Calculated properties

According to r²SCAN+rVV10, Pd3 Se4 [R-3m, rhombohedral] has a compression modulus of 67 GPa.
According to DFT-r2SCAN, Ba1 O8 Pt1 S2 [C2/m, monoclinic] has a compression modulus of 32 GPa.
At the r²SCAN+rVV10 level, Rb2 S3 U1 [C2/m, monoclinic] shows a compression modulus of 38 GPa.
At the r²SCAN+U+rVV10 level, MgNi3F8 [R-3m] shows a compression modulus of 57 GPa.
According to DFT-r2SCAN, Ca2Ni3Sn [R-3m] has a compression modulus of 88 GPa.
According to DFT-r2SCAN, In1 Ir1 Sc2 [P4/mmm, tetragonal] has a compression modulus of 100 GPa.
At the DFT-r2SCAN level, B3 Be3 F4 Li1 O9 Sr3 [R3m, rhombohedral] shows a compression modulus of 73 GPa.
At the DFT-r2SCAN level, lanthanum magnesium hexaluminate [P63mc, hexagonal] shows a compression modulus of 207 GPa.
According to r²SCAN+rVV10, Ca1 La1 Te2 [P4/mmm, tetragonal] has a compression modulus of 52 GPa.
According to DFT-r2SCAN, Co5 In1 Y12 [Immm, orthorhombic] has a compression modulus of 55 GPa.
According to r²SCAN+rVV10, palladium(II) fluorosulfate [P-3, trigonal] has a compression modulus of 24 GPa.
At the DFT-r2SCAN level, Mn3 Pd5 [P4/mmm, tetragonal] shows a compression modulus of 150 GPa.
According to DFT-r2SCAN, Mg1 Rh1 Y2 [P4/mmm, tetragonal] has a compression modulus of 59 GPa.
At the DFT-r2SCAN level, Ga1 Ge1 Sr1 Zn2 [I4mm, tetragonal] shows a compression modulus of 63 GPa.
According to r²SCAN+rVV10, La3 S1 Te2 [P-3m1, trigonal] has a compression modulus of 67 GPa.
According to r²SCAN+rVV10, C16H32O4 [P-1, triclinic] has a compression modulus of 11 GPa.
According to r²SCAN+U+rVV10, Cs1 I3 V1 [P63/mmc, hexagonal] has a compression modulus of 16 GPa.
According to r²SCAN+rVV10, As1 Au1 Te1 [Cm, monoclinic] has a compression modulus of 40 GPa.
At the r²SCAN+U+rVV10 level, Br4 O1 Rb1 W1 [C2/m, monoclinic] shows a compression modulus of 27 GPa.
At the DFT-r2SCAN level, Zr8Co2Ni [C2/m] shows a compression modulus of 109 GPa.
At the DFT-r2SCAN level, CaNi3Cu2 [P6/mmm] shows a compression modulus of 126 GPa.
According to DFT-r2SCAN, Al1 Au3 Sr2 Zn4 [P-4m2, tetragonal] has a compression modulus of 71 GPa.
At the DFT-r2SCAN level, Al3 Cu1 Hf3 Rh2 [P-62m, hexagonal] shows a compression modulus of 160 GPa.
At the DFT-r2SCAN level, Ru5 Ta3 [Cmmm, orthorhombic] shows a compression modulus of 281 GPa.